Compound  Space group  Case  Functional  Remark  Result  experiment
BaSrAuGe3  Fmmm  (012) surface  r2SCAN meta-GGA  -  surface energy 0.65 J/m2  -
Ge1 Mg2 O4  Imma  -  r²SCAN+rVV10  -  density 4.32 g/cm³; energy above competing phases 9 meV/atom; cohesive energy 5.34 eV/atom  Ge1 Mg2 O4 (olivine, Pnma): density 4.029 g/cm³ (single crystal, 298 K)
YAu2  I4/mmm  -  r2SCAN meta-GGA  -  density 12.81 g/cm³; energy above competing phases -68 meV/atom; cohesive energy 4.57 eV/atom; states at Fermi level 0.35 per eV per atom  -
Ge4 Ta3 Zr2 (100)  P21/c  -  RPBE  -  adsorption energy of O by RPBE -1.62 eV  -
NaGaO2  Pna21  -  r²SCAN+rVV10  -  density 4.00 g/cm³; energy above competing phases 10 meV/atom; cohesive energy 4.56 eV/atom  density 3.91 g/cm³ (β-NaFeO2 type)
Se1 Te7 Zn8  P-42m  -  a search for surface states (r²SCAN+rVV10)  may differ on a face or cut of like energy  calculated reach of empty surface states into the gap 0.00 eV; calculated reach of filled surface states into the gap 0.00 eV; calculated part of the gap that surface states fill 0.00 eV  -
YTi2Fe9  R-3m  -  r2SCAN meta-GGA  -  density 6.83 g/cm³; energy above competing phases 4 meV/atom; cohesive energy 4.73 eV/atom; states at Fermi level 0.41 per eV per atom  -
La2 O5 Zr1 (013)  Pnma  -  r²SCAN+rVV10  -  surface energy 1.13 J/m2  -
ScZr6N8  Fm-3m  dilute V solute  r2SCAN meta-GGA  -  heat of solution of V -1.81 eV; heat of solution of V at saturation -0.08 eV; change of volume by one atom of V -3.6 Å³  -
InSiSe3  P-31m  -  optB86b-vdW  -  net magnetic moment 0.00 μB/atom  -
As4 Sm3 Th1  Cmmm  -  DFT (PBEsol)  -  energy to lift an f electron into the empty bands, in the Hubbard-I limit 5.9 eV  -
As2 Cu5 O10  P-1  -  r²SCAN+U  -  density 5.30 g/cm³; energy above competing phases 8 meV/atom  -